Simulation summary

Ga₃AlN₄ (P3m1, #156), (11-20)-oriented surface, 7.9 Å film by GGA-PBEsol -> theoretical band gap 1.91 eV [experiment: Al0.25Ga0.75N (alloy, amorphous): optical gap = 4.1 eV (film, from transmission cutoff near 300 nm, UV-visible transmission)]
pyrite-type AuSb₂, (001)-oriented surface, 13.3 Å film by r²SCAN -> theoretical band gap 0.00 eV [experiment: bulk AuSb2 (Pa-3): band gap = 0 eV (a metal, no gap)]
Ag3Sn (Pmmn), (100) surface, 9.6 Å film by GGA-PBEsol -> mean distance to the nearest neighbour 2.902 Å, distance between the film's outermost nuclei 7.296 Å, shortest distance between two atoms 2.883 Å
Hf₂PtNiGe₂ (P-4m2, #115), neutral Pt antisite on the Hf site, 24-atom cell, from the pure elements by GGA-PBE -> formation energy 3.80 eV
MoB₂ (P6₃/mmc, #194), (10-10)-oriented surface, 7.6 Å film by DFT-LDA -> theoretical band gap 0.00 eV [experiment: bulk MoB2 (phase not stated): band gap = 0 eV (a metal, no gap)]
Ti₂AgLi (P4mm, #99), Hf substituting for Ti (next to 4 Li and 8 Ti), 25% Hf by LDA (VWN) -> density of states within about 0.4 eV of the Fermi level 0.634 states/eV per atom
ScBiO₃ (R3c, #161), Fe substituting for Sc, 1 in 6 by GGA-PBE -> net spin moment of the cell 5 μB, largest spin moment on one atom 3.951 μB
Ti₃MoCN₃ (Amm2, #38), W substituting for Mo, 1 in 4 by PET-OMat-S (machine-learned potential) -> substitution energy 0.36 eV
Co₃Cu (Pm-3m, #221), (111)-oriented surface, 6.1 Å film by GGA-PBE (remark: doubtful) -> spin polarisation near the Fermi level -80.59 %
Hf₅ZrNi₃Pt₃Ge₆ (Pmm2, #25) by GGA-PBEsol -> volume 17.7 Å³ per atom
PdNiSi₂ (Pmn2₁, #31), (100)-oriented surface, 10.2 Å film by PBE+rVV10L -> work function 4.77 eV
PtNiSi₂, slab model of the (010) surface, about 12 Å thick (on the ordered crystal's own axes) by GGA-PBEsol -> density of states within about 0.2 eV of the Fermi level 0.506 states/eV per atom